First-principles data

Ca substituting for In at an IDB*-type inversion domain boundary on (10-10) in indium nitride [P63mc] (q = -1) was studied in r2SCAN meta-GGA, where its Bader charge of Ca (on the site nearest the fault plane) equals 1.48 e, its distance from Ca to its nearest atom (on the site nearest the fault plane) equals 2.284 Å, its Bader charge of Ca (far from the fault) equals 1.47 e and its distance from Ca to its nearest atom (far from the fault) equals 2.295 Å.
Ca substituting for Cu at the (111) coherent twin boundary in copper [Fm-3m] was studied in r2SCAN meta-GGA, where its Bader charge of Ca (on the site nearest the fault plane) equals 1.20 e, its distance from Ca to its nearest atom (on the site nearest the fault plane) equals 2.648 Å, its Bader charge of Ca (far from the fault) equals 1.20 e, its distance from Ca to its nearest atom (far from the fault) equals 2.646 Å and its relaxation volume (far from the fault) equals 14.4 Å³.
Within r2SCAN meta-GGA, an oxygen–oxygen defect pair (OF–OF) in alpha-calcium fluoride (charge 0, atom: Ca with 2 O at 2.25 to 2.26 Å and 6 F at 2.30 to 2.38 Å, 2.3 Å from the defect) is found to have a Bader charge of Ca (ground state) of 1.65 e and a change in the Bader charge of Ca (from the perfect crystal) of -0.04 e.
an extra Ca atom in hydrogenated amorphous carbon (a-C:H) with 36% H (charge 0, mean over cells' lowest sites) was studied in r2SCAN meta-GGA (remark: the glass is a bond-switching model; charge or spin leaves the guest in some cells; an electronic state is unsure), where its Bader charge of Ca equals 1.40 e and its net spin moment equals 0 μB.
Within r2SCAN+rVV10, single Ca adatom on a free-standing pristine 1T-PtS2 monolayer (in its adsorbed configuration) is found to have a Bader charge of Ca of 1.50 e, a Hirshfeld moment of Ca of 0.00 μB, a net spin moment of 0 μB, a shortest Ca-S distance of 2.53 Å and a shortest Ca-Pt distance of 3.08 Å.
Within r2SCAN (VASP), Ag-site Ca at the (111) ISF in silver [Fm-3m] is found to have a Bader charge of Ca (on the site nearest the fault plane) of 1.4 e, a shortest Ca-Ag distance (on the site nearest the fault plane) of 2.971 Å, a displacement of Ca off its site (on the site nearest the fault plane) of 0.00 Å, a Bader charge of Ca (far from the fault) of 1.4 e, a shortest Ca-Ag distance (far from the fault) of 2.969 Å and a displacement of Ca off its site (far from the fault) of 0.00 Å.